Simulation summary

crystal & symmetry & case & theory & result \\
\hline
Cu3SiTe4 & I-42m & (001) surface, slab: large & r²SCAN & adsorption energy of H by r2SCAN 0.26 eV \\
NiCu2Zn2(105) slab & I4/mmm & slab: large & r²SCAN & adsorption energy of H by r2SCAN -0.58 eV; adsorption energy of CH3 by r2SCAN 0.68 eV; adsorption energy of H less that of CH3 by r2SCAN -1.26 eV \\
CuAsTe(100) slab & Pbcn & - & r²SCAN & adsorption energy of H by r2SCAN 0.84 eV \\
WNi6Ge & P4/mmm & (001) surface, slab: large & r²SCAN & adsorption energy of H by r2SCAN -0.70 eV; adsorption energy of Cl by r2SCAN -1.95 eV; adsorption energy of H less that of Cl by r2SCAN 1.26 eV \\
HfGe & Pnma & (210) surface, slab: large & r²SCAN & adsorption energy of H by r2SCAN -0.08 eV \\
CoCuZnGa(110) slab & F-43m & slab: large & r²SCAN & adsorption energy of H by r2SCAN -0.35 eV; adsorption energy of CH3 by r2SCAN 0.98 eV; adsorption energy of H less that of CH3 by r2SCAN -1.33 eV \\
NaCaPt6Ag2B2 & P6/mmm & (0001) surface, slab: large & r²SCAN & adsorption energy of H by r2SCAN -0.42 eV; adsorption energy of S by r2SCAN -1.29 eV; adsorption energy of H less that of S by r2SCAN 0.87 eV \\
Sc5Hf6N12(40-1) slab & C2/m & slab: large & r²SCAN & adsorption energy of H by r2SCAN -0.41 eV \\